Li3Ag2F4(01-16) [P-3m1, No. 164]; r2SCAN meta-GGA; vacuum work function 4.90 eV
DyTaB4(10-13) [P6/mmm, No. 191]; r2SCAN meta-GGA; vacuum work function 3.19 eV
Zr5Pb2Te(001) [Cmcm, No. 63]; r2SCAN+rVV10; vacuum work function 3.37 eV
NiIrSi [Pnma], (112) surface, no spin; r2SCAN meta-GGA; vacuum work function 5.02 eV
Sc2MoB5(131) [Cmcm, No. 63]; r2SCAN meta-GGA; vacuum work function 3.88 eV
CaZr2NbIn2(001) [P4/mmm, No. 123]; GGA-PBEsol; vacuum work function 2.70 eV
Rb3Au3Zn4(0001) [P-3m1, No. 164]; r2SCAN meta-GGA; vacuum work function 1.33 eV
HfW2N4(011) [Pnnm, No. 58]; r2SCAN meta-GGA; vacuum work function 3.92 eV